First-principles data

Within HSE06, Cd3PbTa4O14 (R-3m) is found to have an enthalpy of mixing ΔH_mix from the Fd-3m end members Pb2Ta2O7 and Cd2Ta2O7 of -20.78 meV per atom.